Computed values

r2SCAN gives Ag2O3Se (space group P2_1/c, #14) an electron effective mass for density of states calculations of 0.96 m₀, an effective density of states in the conduction band at 300 K of 2.3e+19 cm^-3, an energy difference between the first and second conduction bands of 0.58 eV, a hole effective mass mp* of 3.8 m₀, a valence-band density-of-states effective mass of 8.8 m₀ and an effective density of states in the valence band at 300 K of 6.6e+20 cm^-3.
r2SCAN predicts that Rb3Pr2PmO6 (space group C2/m) has an electron effective mass for density of states calculations of 1.4 m₀, an effective density of states in the conduction band at 300 K of 3.9e+19 cm^-3, an energy difference between the first and second conduction bands of 0.72 eV, a hole effective mass mp* of 3.4 m₀, a valence-band density-of-states effective mass of 11 m₀ and an effective density of states in the valence band at 300 K of 9.7e+20 cm^-3.
r2SCAN+rVV10 predicts that Fr2Mg2S3 (space group C2/m, #12) has an electron effective mass for density of states calculations of 0.28 m₀, an effective density of states in the conduction band at 300 K of 3.6e+18 cm^-3, an energy difference between the first and second conduction bands of 1.40 eV, a hole effective mass mp* of 2.7 m₀, a valence-band density-of-states effective mass of 4.8 m₀ and an effective density of states in the valence band at 300 K of 2.7e+20 cm^-3.
r2SCAN+rVV10 predicts that C5H6F6O2 (space group P1) has an electron effective mass for density of states calculations of 1.5 m₀, an effective density of states in the conduction band at 300 K of 4.8e+19 cm^-3, an energy difference between the first and second conduction bands of 0.29 eV, a hole effective mass mp* of 11 m₀, a valence-band density-of-states effective mass of 12 m₀ and an effective density of states in the valence band at 300 K of 1.1e+21 cm^-3.
r2SCAN predicts that HgCd2NpO6 (space group R3) has an electron effective mass for density of states calculations of 2.0 m₀, an effective density of states in the conduction band at 300 K of 6.9e+19 cm^-3, a gap to the next-higher conduction band in the same spin channel of 0.20 eV, a valence-band density-of-states effective mass of 30 m₀, an effective density of states in the valence band at 300 K of 4.1e+21 cm^-3 and a splitting between the top valence band and the next same-spin band of 0.14 eV.
r2SCAN+rVV10 gives Cl6In2SnZn (space group P1, #1) an electron effective mass for density of states calculations of 3.0 m₀, an effective density of states in the conduction band at 300 K of 1.3e+20 cm^-3, an energy difference between the first and second conduction bands of 0.23 eV, a hole effective mass mp* of 2.2 m₀, a valence-band density-of-states effective mass of 4.6 m₀ and an effective density of states in the valence band at 300 K of 2.5e+20 cm^-3.
r2SCAN+rVV10 gives GaSe2Y (space group R-3m, #166) an electron effective mass for density of states calculations of 1.7 m₀, an effective density of states in the conduction band at 300 K of 5.5e+19 cm^-3, an energy difference between the first and second conduction bands of 0.79 eV, a hole effective mass mp* of 0.22 m₀, a valence-band density-of-states effective mass of 0.21 m₀ and an effective density of states in the valence band at 300 K of 2.4e+18 cm^-3.
r2SCAN predicts that H8Li3Re (space group I-42m, #121) has an electron effective mass for density of states calculations of 1.9 m₀, an effective density of states in the conduction band at 300 K of 6.5e+19 cm^-3, an energy difference between the first and second conduction bands of 0.66 eV, a hole effective mass mp* of 3.0 m₀, a valence-band density-of-states effective mass of 8.0 m₀ and an effective density of states in the valence band at 300 K of 5.7e+20 cm^-3.
r2SCAN gives AsNa3OS3 (space group Cmc2_1, #36) an electron effective mass for density of states calculations of 0.61 m₀, an effective density of states in the conduction band at 300 K of 1.2e+19 cm^-3, an energy difference between the first and second conduction bands of 0.20 eV, a hole effective mass mp* of 6.0 m₀, a valence-band density-of-states effective mass of 5.4 m₀ and an effective density of states in the valence band at 300 K of 3.2e+20 cm^-3.
r2SCAN+rVV10 predicts that Cl5CsPb (space group Immm, #71) has an electron effective mass for density of states calculations of 1.4 m₀, an effective density of states in the conduction band at 300 K of 4.3e+19 cm^-3, a hole effective mass mp* of 4.3 m₀, a valence-band density-of-states effective mass of 7.0 m₀, an effective density of states in the valence band at 300 K of 4.6e+20 cm^-3 and an energy separation between the two highest valence bands of 0.08 eV.
r2SCAN+rVV10 predicts that CdCs2S4Ti (space group Fddd, #70) has an electron effective mass for density of states calculations of 3.6 m₀, an effective density of states in the conduction band at 300 K of 1.7e+20 cm^-3, an energy difference between the first and second conduction bands of 0.00 eV, a hole effective mass mp* of 1.7 m₀, a valence-band density-of-states effective mass of 3.2 m₀ and an effective density of states in the valence band at 300 K of 1.4e+20 cm^-3.
r2SCAN predicts that vaterite CCaO3 (space group C2/c, #15) has an electron effective mass for density of states calculations of 3.7 m₀, an effective density of states in the conduction band at 300 K of 1.8e+20 cm^-3, an energy difference between the first and second conduction bands of 0.00 eV, a hole effective mass mp* of 14 m₀, a valence-band density-of-states effective mass of 16 m₀ and an effective density of states in the valence band at 300 K of 1.5e+21 cm^-3.
r2SCAN gives GaMo4S4Te4 (space group F-43m, #216) an electron effective mass for density of states calculations of 5.3 m₀, an effective density of states in the conduction band at 300 K of 3e+20 cm^-3, a gap to the next-higher conduction band in the same spin channel of 0.81 eV, an opposite-spin CB edge relative to the overall CB minimum of 0.83 eV, a hole effective mass mp* of 4.0 m₀ and a valence-band density-of-states effective mass of 3.7 m₀.
r2SCAN+rVV10 gives Cl8Na2NpPu (space group P2/m, #10) an electron effective mass for density of states calculations of 15 m₀, an effective density of states in the conduction band at 300 K of 1.4e+21 cm^-3, a gap to the next-higher conduction band in the same spin channel of 0.18 eV, an opposite-spin CB edge relative to the overall CB minimum of 1.59 eV, a hole effective mass mp* of 11 m₀ and a valence-band density-of-states effective mass of 8.7 m₀.
r2SCAN predicts that Ag2F8GeK (space group P-1, #2) has an electron effective mass for density of states calculations of 18 m₀, an effective density of states in the conduction band at 300 K of 2e+21 cm^-3, a gap to the next-higher conduction band in the same spin channel of 2.56 eV, a hole effective mass mp* of 33 m₀, a valence-band density-of-states effective mass of 19 m₀ and an effective density of states in the valence band at 300 K of 2e+21 cm^-3.
r2SCAN+rVV10 gives Br6KLiTh (space group P-31c, #163) an electron effective mass for density of states calculations of 37 m₀, an effective density of states in the conduction band at 300 K of 5.7e+21 cm^-3, an energy difference between the first and second conduction bands of 0.00 eV, a hole effective mass mp* of 10 m₀, a valence-band density-of-states effective mass of 20 m₀ and an effective density of states in the valence band at 300 K of 2.2e+21 cm^-3.
r2SCAN gives Ca2CuO3ScSe (space group P4/nmm, #129) an electron effective mass for density of states calculations of 0.36 m₀, an effective density of states in the conduction band at 300 K of 5.4e+18 cm^-3, an energy difference between the first and second conduction bands of 0.50 eV, a hole effective mass mp* of 1.3 m₀, a valence-band density-of-states effective mass of 3.8 m₀ and an effective density of states in the valence band at 300 K of 1.8e+20 cm^-3.
r2SCAN predicts that BiPaSi2O8 (space group I-4m2) has an electron effective mass for density of states calculations of 23 m₀, an effective density of states in the conduction band at 300 K of 2.8e+21 cm^-3, an energy difference between the first and second conduction bands of 0.03 eV, a hole effective mass mp* of 0.75 m₀, a valence-band density-of-states effective mass of 1.7 m₀ and an effective density of states in the valence band at 300 K of 5.4e+19 cm^-3.
r2SCAN predicts that FrF2 (space group I4/mmm) has an electron effective mass for density of states calculations of 27 m₀, an effective density of states in the conduction band at 300 K of 3.5e+21 cm^-3, a gap to the next-higher conduction band in the same spin channel of 4.74 eV, a hole effective mass mp* of 13 m₀, a valence-band density-of-states effective mass of 12 m₀ and an effective density of states in the valence band at 300 K of 1.1e+21 cm^-3.
r2SCAN predicts that K2Cd(O2)(SeO4)2 (space group P-1) has an electron effective mass for density of states calculations of 11 m₀, an effective density of states in the conduction band at 300 K of 8.8e+20 cm^-3, a gap to the next-higher conduction band in the same spin channel of 0.01 eV, an opposite-spin CB edge relative to the overall CB minimum of 1.56 eV, a hole effective mass mp* of 8.7 m₀ and a valence-band density-of-states effective mass of 5.3 m₀.
r2SCAN gives Sr6N3BrF2 (space group P-3m1) an electron effective mass for density of states calculations of 0.40 m₀, an effective density of states in the conduction band at 300 K of 6.3e+18 cm^-3, an energy difference between the first and second conduction bands of 0.40 eV, a hole effective mass mp* of 10 m₀, a valence-band density-of-states effective mass of 19 m₀ and an effective density of states in the valence band at 300 K of 2.1e+21 cm^-3.
r2SCAN predicts that O14Pu3Rb2Te2 (space group P-1, #2) has an electron effective mass for density of states calculations of 17 m₀, an effective density of states in the conduction band at 300 K of 1.8e+21 cm^-3, a gap to the next-higher conduction band in the same spin channel of 0.03 eV, an opposite-spin CB edge relative to the overall CB minimum of 0.01 eV, a hole effective mass mp* of 5.1 m₀ and a valence-band density-of-states effective mass of 6.0 m₀.
r2SCAN+rVV10 gives Cl6In2LaNa (space group R3, #146) an electron effective mass for density of states calculations of 13 m₀, an effective density of states in the conduction band at 300 K of 1.2e+21 cm^-3, an energy difference between the first and second conduction bands of 0.01 eV, a hole effective mass mp* of 3.8 m₀, a valence-band density-of-states effective mass of 9.0 m₀ and an effective density of states in the valence band at 300 K of 6.7e+20 cm^-3.
r2SCAN+U gives Fe7(HPO4)4(PO4)2 (space group P-1) an electron effective mass for density of states calculations of 13 m₀, an effective density of states in the conduction band at 300 K of 1.1e+21 cm^-3, a gap to the next-higher conduction band in the same spin channel of 0.18 eV, an opposite-spin CB edge relative to the overall CB minimum of 0.14 eV, a valence-band density-of-states effective mass of 18 m₀ and an effective density of states in the valence band at 300 K of 2e+21 cm^-3.